First-principles data

ZnSe(110) [F-43m]/CdCN2(01-12) [R-3m], coincidence cell 2 was studied in r2SCAN+rVV10 with HSE06 band edges, where its valence band offset E_v(ZnSe) − E_v(CdCN2) equals -0.0904 eV and its conduction band offset E_c(ZnSe) − E_c(CdCN2) equals -1.35 eV.
KH(100) [Fm-3m]/K2MgH4(001) [I4/mmm] was studied in r2SCAN+rVV10 with HSE06 band edges, where its valence band offset E_v(KH) − E_v(K2MgH4) equals -0.468 eV and its conduction band offset E_c(KH) − E_c(K2MgH4) equals -0.565 eV.
P41212 SiO2(101) on P-3m1 Ba5Nb4O15(0001) was studied in r2SCAN+rVV10 with HSE06 band edges, where its valence band offset E_v(SiO2) − E_v(Ba5Nb4O15) equals -3.69 eV and its conduction band offset E_c(SiO2) − E_c(Ba5Nb4O15) equals -0.238 eV.
AlN(11-20) [P63mc]/Si2N2O(110) [Cmc21] was studied in r2SCAN+rVV10 with HSE06 band edges, where its valence band offset E_v(AlN) − E_v(Si2N2O) equals 0.710 eV and its conduction band offset E_c(AlN) − E_c(Si2N2O) equals -0.296 eV.
Within r2SCAN+rVV10 with HSE06 band edges, GeO2(101) [P42/mnm]/SrGeTeO6(0001) [P312] is found to have a valence band offset E_v(GeO2) − E_v(SrGeTeO6) of -2.34 eV and a conduction band offset E_c(GeO2) − E_c(SrGeTeO6) of -3.84 eV.
Within r2SCAN+rVV10 with HSE06 band edges, MgTe(11-20) [P63mc]/Zn3Mo2O9(001) [P21/m] is found to have a valence band offset E_v(MgTe) − E_v(Zn3Mo2O9) of 1.72 eV and a conduction band offset E_c(MgTe) − E_c(Zn3Mo2O9) of 0.429 eV.
NaCl(100) [Fm-3m]/Si3Ge(110) [P-4m2] [diamond structure (100)] was studied in r2SCAN+rVV10 with HSE06 band edges, where its valence band offset E_v(NaCl) − E_v(Si3Ge) equals -2.62 eV and its conduction band offset E_c(NaCl) − E_c(Si3Ge) equals 3.24 eV.
Within r2SCAN+rVV10 with HSE06 band edges, SiO2(10-10) [P3221]/Si2N2O(110) [Cmc21] is found to have a valence band offset E_v(SiO2) − E_v(Si2N2O) of -1.24 eV and a conduction band offset E_c(SiO2) − E_c(Si2N2O) of -0.0315 eV.
KCl(100) [Fm-3m]/Cu2O(111) [Pn-3m], coincidence cell 2 was studied in r2SCAN+rVV10 with HSE06 band edges, where its valence band offset E_v(KCl) − E_v(Cu2O) equals -3.61 eV and its conduction band offset E_c(KCl) − E_c(Cu2O) equals 1.03 eV.
Within r2SCAN+rVV10 with HSE06 band edges, ZnSe(100) [F-43m]/SrMg2Bi2(0001) [P-3m1] is found to have a valence band offset E_v(ZnSe) − E_v(SrMg2Bi2) of -1.78 eV and a conduction band offset E_c(ZnSe) − E_c(SrMg2Bi2) of 0.00182 eV.
Within r2SCAN+rVV10 with HSE06 band edges, MoS2(0001) [P63/mmc]/Na2PtO2(001) [Immm] is found to have a valence band offset E_v(MoS2) − E_v(Na2PtO2) of -0.331 eV and a conduction band offset E_c(MoS2) − E_c(Na2PtO2) of -2.07 eV.
GaP(110) [F-43m]/Sc2Se3(001) [Fddd] was studied in r2SCAN+rVV10 with HSE06 band edges, where its valence band offset E_v(GaP) − E_v(Sc2Se3) equals 0.195 eV and its conduction band offset E_c(GaP) − E_c(Sc2Se3) equals 1.16 eV.
Within r2SCAN+rVV10 with HSE06 band edges, MgAl2O4(111) [Fd-3m]/Mg2SiO4(100) [Pnma] is found to have a valence band offset E_v(MgAl2O4) − E_v(Mg2SiO4) of 1.59 eV and a conduction band offset E_c(MgAl2O4) − E_c(Mg2SiO4) of 2.08 eV.
ZnIn2Se4(100) [I-4]/GaAs(110) [F-43m] was studied in r2SCAN+rVV10 with HSE06 band edges, where its valence band offset E_v(ZnIn2Se4) − E_v(GaAs) equals -0.657 eV and its conduction band offset E_c(ZnIn2Se4) − E_c(GaAs) equals -0.146 eV.
Within r2SCAN+rVV10 with HSE06 band edges, Sr2Ta2O7(010) [Cmcm]/CaZrO3(001) [Pnma] is found to have a valence band offset E_v(Sr2Ta2O7) − E_v(CaZrO3) of -0.526 eV and a conduction band offset E_c(Sr2Ta2O7) − E_c(CaZrO3) of -1.80 eV.
Pnma La2TiO5(001) on F-43m SiC(110) was studied in r2SCAN+rVV10 with HSE06 band edges, where its valence band offset E_v(La2TiO5) − E_v(SiC) equals -2.12 eV and its conduction band offset E_c(La2TiO5) − E_c(SiC) equals 0.753 eV.
Within r2SCAN+rVV10 with HSE06 band edges, HfS2(0001) [P-3m1]/InSe(0001) [P-6m2] is found to have a valence band offset E_v(HfS2) − E_v(InSe) of -0.888 eV and a conduction band offset E_c(HfS2) − E_c(InSe) of -0.144 eV.
Within r2SCAN+rVV10 with HSE06 band edges, NaBr(100) [Fm-3m]/Sr2Si(001) [Pnma] is found to have a valence band offset E_v(NaBr) − E_v(Sr2Si) of -4.36 eV and a conduction band offset E_c(NaBr) − E_c(Sr2Si) of 0.188 eV.
Within r2SCAN+rVV10 with HSE06 band edges, LaAlO3(10-14) [R-3c]/KPrO2(10-14) [R-3m] (remark: 4f levels left out) is found to have a valence band offset E_v(LaAlO3) − E_v(KPrO2) of -0.453 eV and a conduction band offset E_c(LaAlO3) − E_c(KPrO2) of -0.233 eV.
MgF2(110) [P42/mnm]/NaAlF4(010) [Cmcm] was studied in r2SCAN+rVV10 with HSE06 band edges, where its valence band offset E_v(MgF2) − E_v(NaAlF4) equals -1.90 eV and its conduction band offset E_c(MgF2) − E_c(NaAlF4) equals -1.56 eV.
MgCl2(0001) [P-3m1]/V2O5(001) [P21/m] was studied in r2SCAN+rVV10 with HSE06 band edges, where its valence band offset E_v(MgCl2) − E_v(V2O5) equals 0.882 eV and its conduction band offset E_c(MgCl2) − E_c(V2O5) equals 5.05 eV.
Within r2SCAN+rVV10 with HSE06 band edges, Zr2N2S(0001) [P63/mmc]/SrGd2O4(100) [Pnma] (remark: 4f levels left out) is found to have a valence band offset E_v(Zr2N2S) − E_v(SrGd2O4) of 1.27 eV and a conduction band offset E_c(Zr2N2S) − E_c(SrGd2O4) of -2.38 eV.
Within r2SCAN+rVV10 with HSE06 band edges, R-3c Ga2O3(0001) on P63/mmc MoS2(0001) is found to have a valence band offset E_v(Ga2O3) − E_v(MoS2) of -1.21 eV and a conduction band offset E_c(Ga2O3) − E_c(MoS2) of 1.98 eV.
Within r2SCAN+rVV10 with HSE06 band edges, SrSnO3(010) [Pnma]/BeTe(100) [F-43m], coincidence cell 2 is found to have a valence band offset E_v(SrSnO3) − E_v(BeTe) of -3.20 eV and a conduction band offset E_c(SrSnO3) − E_c(BeTe) of -2.01 eV.
OsAl2(001) [I4/mmm]/TbPO4(110) [I41/amd] was studied in r2SCAN+rVV10 with HSE06 band edges (remark: 4f levels left out), where its valence band offset E_v(OsAl2) − E_v(TbPO4) equals 5.39 eV and its conduction band offset E_c(OsAl2) − E_c(TbPO4) equals -1.48 eV.
Within r2SCAN+rVV10 with HSE06 band edges, RbBr(100) [Fm-3m]/ZnP2(001) [P43212], coincidence cell 2 is found to have a valence band offset E_v(RbBr) − E_v(ZnP2) of -2.59 eV and a conduction band offset E_c(RbBr) − E_c(ZnP2) of 0.642 eV.
Within r2SCAN+rVV10 with HSE06 band edges, Pnma SrTa2O6(001) on F-43m CdTe(110) is found to have a valence band offset E_v(SrTa2O6) − E_v(CdTe) of -2.79 eV and a conduction band offset E_c(SrTa2O6) − E_c(CdTe) of 0.725 eV.
BeO(10-10) [P63mc]/Mg3Sb2(10-11) [P-3m1] was studied in r2SCAN+rVV10 with HSE06 band edges, where its valence band offset E_v(BeO) − E_v(Mg3Sb2) equals -4.97 eV and its conduction band offset E_c(BeO) − E_c(Mg3Sb2) equals 4.11 eV.
F-43m InP(110) on Fm-3m Li2Se(110) was studied in r2SCAN+rVV10 with HSE06 band edges, where its valence band offset E_v(InP) − E_v(Li2Se) equals 1.06 eV and its conduction band offset E_c(InP) − E_c(Li2Se) equals -1.23 eV.
BaO(100) [Fm-3m]/BaO2(001) [I4/mmm] was studied in r2SCAN+rVV10 with HSE06 band edges, where its valence band offset E_v(BaO) − E_v(BaO2) equals 0.865 eV and its conduction band offset E_c(BaO) − E_c(BaO2) equals 0.235 eV.
Fm-3m AgCl(100) on F-43m ZnSe(100), fit 2 was studied in r2SCAN+rVV10 with HSE06 band edges, where its valence band offset E_v(AgCl) − E_v(ZnSe) equals -1.08 eV and its conduction band offset E_c(AgCl) − E_c(ZnSe) equals -1.06 eV.
Within r2SCAN+rVV10 with HSE06 band edges, NaF(100) [Fm-3m]/Ba3As2O8(01-12) [R-3m] is found to have a valence band offset E_v(NaF) − E_v(Ba3As2O8) of -1.77 eV and a conduction band offset E_c(NaF) − E_c(Ba3As2O8) of 0.792 eV.